Calculated properties

| crystal | case | functional | remark | result |
|---|---|---|---|---|
| the reaction cyclo[CCHCHCHCH]* + O* → cyclo[CCCHCHCH]* + OH* on Mo(111) | - | harmonic transition-state theory on rev-vdW-DF2 | this method missed its lab check on barriers | log10 of the forward reaction rate per site in s⁻¹ at unit coverages and 200 °C 3.2; log10 of the forward reaction rate per site in s⁻¹ at unit coverages and 300 °C 4.9; log10 of the forward reaction rate per site in s⁻¹ at unit coverages and 400 °C 6.2; log10(k$_{rev}$/s⁻¹) at 300 °C, per site at unit coverages 3.3 |
| oxygen solute at the Σ11[1$\bar{1}$0](113) symmetrical tilt grain boundary in face-centered cubic copper | one solute atom per 0.85 nm² | RPBE | the same calculation in r2SCAN missed its lab check | minimum segregation energy over all sites, relative to an interstitial site in bulk Cu (negative if bound) -0.58 eV |
| β-Si$_3$N$_4$(0001) surface with 6.0 NH$_2$ and 6.0 NH groups per nm² | C atom (in C3H12HfN3; bonded to 3 H and C) of the adsorbed product of the step N-Hf(NH2)(NEtMe)2* + NH3 → N-Hf(NH2)2(NEtMe)* + HNEtMe (earlier: Hf(NEtMe)4 binds at N-H and loses NEtMe as HNEtMe, then NH3 replaces the grafted group's NEtMe with NH2, releasing HNEtMe), coverage 0.67 per nm² | HSE06 ΔSCF on r2SCAN+rVV10 geometries | not checked against measurements; the product may have lower forms | C 1s XPS chemical shift with respect to C bonded to 3 H and one C in gaseous tetrakis(ethylmethylamido)hafnium -1.62 eV |
| gas-phase reaction Al(C2H5)2Cp → AlCp + CH3CH2CH2CH3 | - | r2SCAN-D4//PBE0-D3(BJ) | not checked against measurements | 298 K enthalpy of reaction 33.2 kJ mol⁻¹ |